{"compound": "rhombohedral GaInO₃", "space_group": "R3c", "system": "(0001)-plane biaxial strain: -0.75%", "method": "HSE06+BSE", "n_BSE(589 nm)": 2.092}
{"compound": "trigonal AlAgS₂", "space_group": "P3m1", "method": "HSE06+BSE", "n_BSE(589 nm)": 2.979, "lab value": "AlAgS2 (chalcopyrite, I-42d): refractive index 2.3"}